Calculated properties

compound & symmetry & functional & volume [Å³ per atom] \\
\hline
K₂SrZn₂Se₃S & Cm & hybrid DFT (HSE06) & 29 \\
PrTeCl & P4/nmm & MS0 & 28 \\